{"formula": "CuCd2GaS4", "sg": "I-42m", "xc": "HSE06", "magnetic moment [μB/atom]": 0.00}